At the rVV10 level, W$_3$Te$_4$S$_2$ in P1, #1 shows a bulk modulus of 42 GPa.
At the HSE06 level, Ti2ZnGe3 in Amm2 shows a bulk modulus of 122 GPa.
At the PBEsol level, Rb$_3$YCl$_6$ in R$\bar{3}$, #148 shows a bulk modulus of 14 GPa.
According to MACE-MPA-0 (machine-learned potential), CaScCu$_2$Sn$_2$ in P$\bar{3}$m1, #164 has a bulk modulus of 57 GPa.
According to HSE06, CaCuGaAl$_2$ in I4mm, #107 has a bulk modulus of 71 GPa.
According to PET-OMat-S (machine-learned potential), ScAlB$_4$ in P6/mmm, #191 (1 + 1 superlattice) has a bulk modulus of 191 GPa.
According to PET-MAD-S 1.6 (machine-learned potential), Sn$_3$Si$_6$C in Cm, #8 has a bulk modulus of 79 GPa.
At the PBEsol level, CaPdZnGe in R3m, #160 shows a bulk modulus of 66 GPa.
At the PBEsol level, Zr4InAl in P-6m2 shows a bulk modulus of 109 GPa.
According to SevenNet-l3i5 (machine-learned potential), MgZn$_4$HgSe$_4$Te$_2$ in Cm, #8 has a bulk modulus of 47 GPa.
At the MACE-MPA-0+D3(BJ) (machine-learned potential) level, Ba2SrLa3N3O3 in Cm shows a bulk modulus of 94 GPa.
At the PBEsol level, MoGaO$_4$ in Cmmm, #65 shows a bulk modulus of 229 GPa.
According to rVV10, Rh$_4$S$_3$OCl$_4$ in P3m1, #156 has a bulk modulus of 43 GPa.
According to MACE-MPA-0 (machine-learned potential), W5Mo3 in Pm has a bulk modulus of 268 GPa.
At the r2SCAN level, BaYAgSTe$_2$ in Cmcm, #63 shows a bulk modulus of 45 GPa.
At the PET-OMat-S (machine-learned potential) level, Ti$_2$CuGe in P4/mmm, #123 shows a bulk modulus of 125 GPa.
At the PET-MAD-S 1.6+D3(BJ) (machine-learned potential) level, SrCdF$_4$ in I4$_1$/a, #88 (remark: doubtful) shows a bulk modulus of 90 GPa.
At the PBEsol level, LiAgGa$_2$Te$_4$ in I$\bar{4}$, #82 shows a bulk modulus of 38 GPa.
At the PET-OMat-S (machine-learned potential) level, Cr$_6$AlGaN$_2$ in Fm$\bar{3}$m, #225 shows a bulk modulus of 183 GPa.
At the PBEsol level, MgPbSn$_2$Te$_4$ in P2/m, #10 shows a bulk modulus of 47 GPa.
According to PBEsol, RbBa2SbO in P4/mmm has a bulk modulus of 39 GPa.
According to PET-OMat-S (machine-learned potential), YHfPt$_4$Zn$_2$ in P$\bar{6}$m2, #187 has a bulk modulus of 138 GPa.
According to BEEF-vdW, HfSiS$_4$ in I4$_1$/amd, #141 has a bulk modulus of 85 GPa.
At the PET-OMat-S (machine-learned potential) level, ZnSc$_4$C$_2$S in P$\bar{6}$m2, #187 shows a bulk modulus of 81 GPa.
According to PET-OMat-S (machine-learned potential), VTaP2 in P-3m1 has a bulk modulus of 164 GPa.
At the PBEsol level, Ba$_3$W$_2$N$_6$ in I4/mmm, #139 shows a bulk modulus of 117 GPa.
At the LDA level, MnTe2 in P-3m1 shows a bulk modulus of 44 GPa. As measured, MnTe2 (pyrite, Pa-3) has a bulk modulus of 32.4 GPa.
At the r2SCAN level, NbPtCuAl in F$\bar{4}$3m, #216 shows a bulk modulus of 193 GPa.
At the PET-MAD-S 1.6 (machine-learned potential) level, Ti$_2$NbB$_2$ in P4/mbm, #127 shows a bulk modulus of 176 GPa.
According to PET-MAD-S 1.6 (machine-learned potential), Y$_2$Au$_2$Al in Cmmm, #65 has a bulk modulus of 78 GPa.
At the PET-MAD-S 1.6 (machine-learned potential) level, CaV2PdO8 in P-3 shows a bulk modulus of 47 GPa.
According to rVV10, Hf2NbSe6 in R-3 has a bulk modulus of 38 GPa.